* amorphous InGaZnO₄ quenched at 3 K/ps, Zn atom (bonded to 4 O; 3.97 Å from the defect) at interstitial H (charge -1; as a hydroxyl; nearest metals Ga at 2.6 Å, Ga at 2.6 Å, Zn at 3.1 Å, Zn at 3.1 Å and Zn at 3.2 Å): HSE06 on r2SCAN geometries (remark: such values missed their lab check; a learned potential made the glass; metals trap two of the electrons, and in HSE06 such forms are almost never as stable as charge +1; includes a lasting rearrangement of the glass) quadrupole coupling C_Q of ⁶⁷Zn 29.9 MHz